Calculated properties

Crystal & Theory & Remark & Work of separation per unit area [J/m²] \\
\hline
P4/mbm Mo3B2(110)/P-3m1 HfS2(0001) interface & r2SCAN+rVV10 & this method failed a lab check: work of separation & 1.61 \\